First-principles data

CdAgCsSe2 in I-4m2, on the lattice of CsAgCdTe2 | mTASK | median ħω of optical transitions 7.061 eV
BiN2F5 in Immm, on the lattice of SbN2F5 | DD-PBE0 | calculated minimum vertical band gap 7.991 eV
Ti2Ba3O7 in Imm2, -2% biaxial strain in the (010) plane | r2SCAN | unit cell dimension a 3.921 Å | lattice constant b 21.62 Å | cell parameter along the c axis 3.958 Å | mass per unit volume 6.132 g/cc | average nearest-neighbor distance 2.173 Å | shortest Ba–X distance (X in the first shell) 2.756 Å
LaBaPSe in R3m | LAK | atomic volume 33.1 Å³ per atom
PdNa2Cl6 in R-3 | PET-MAD-S 1.6+D3(BJ) (machine-learned potential) | minimum optical phonon frequency ω_min at the Γ point (imaginary modes negative) 47.53 1/cm
Hf2Ir2Co2InSn in P-4m2 | PBEsol+SOC | magnetic moment 0.37 μ_B/atom
Pb3P2Se6 in P-3, -2% uniaxial strain along [1-100] | HSE06 | atomic volume 28.7 Å³ per atom
SnInCu6 in P-6m2, -1.5% biaxial strain in the (0001) plane | r2SCAN | lattice strain Δd/d_0 of the (0001) planes 1.336 %
Ni2Co2PtSi10 in R3m | MACE-MPA-0 (machine-learned potential) | bulk modulus B_0 172 GPa
Zn3SeTe2 in I-4m2 | HSE06 | calculated minimum vertical band gap 2.083 eV
TaIr2 in Fd-3m, on the lattice of TaCo2 | vdW-DF-cx | electronic density of states near the Fermi level (within about 0.2 eV) 0.849 states/eV per atom
Kr in Fm-3m, at 4 GPa | rVV10 (remark: doubtful) | directional harmonic mean hole mass ⟨1/m_h*⟩⁻¹ 1.049 m₀
Al3Pd2U in P6/mmm | MACE-MPA-0 (machine-learned potential) (remark: not the ground state) | atomic volume 17.7 Å³ per atom
Ag4Pd2Ti in C2/m, at 20 GPa | PBEsol | electronic density of states near the Fermi level (within about 0.2 eV) 0.444 states/eV per atom
Pb5BaO6 in C2/m | MACE-MPA-0 (machine-learned potential) | formation energy -1.37 eV per atom
PbPd2Sc2 in P4/mbm, +3% biaxial strain in the (110) plane | HSE03 (remark: doubtful) | E_strained − E_unstrained 14.59 meV per atom
Au3Ta5 in P4/mmm | PBEsol | electronic density of states near the Fermi level (within about 0.2 eV) 0.622 states/eV per atom
ZnUBa2O6 in Fm-3m, +4.5% biaxial strain in the (001) plane | PBEsol | minimum optical phonon frequency ω_min at the Γ point (imaginary modes negative) -95.20 1/cm | mean high-frequency relative permittivity 4.832 | static refractive index n(0) averaged over directions 2.198
NiCaSb2 in P4/nmm | PBEsol | formation energy -0.58 eV per atom
MnPbLi2Cl6 in P-1, spins up-up-down | CAM-B3LYP | magnetic moment 0.17 μ_B/atom
HfSnS3Se in Cm | PET-MAD-S 1.6 (machine-learned potential) (remark: doubtful: it includes the strain energy of another functional's geometry) | formation energy -1.08 eV per atom
Ni4Ru3Al in Pmmm, +0.75% biaxial strain in the (001) plane | PET-OMAD-S (machine-learned potential) | atomic volume 12.0 Å³ per atom
SrMnSb2 in P4/nmm, +1.5% biaxial strain in the (001) plane | r2SCAN+SOC | magnetic moment 0.00 μ_B/atom
ordered Ta1.5Nb0.5Ru in C2/m | HSE06 (remark: doubtful: it includes the strain energy of another functional's geometry) | formation energy -0.40 eV per atom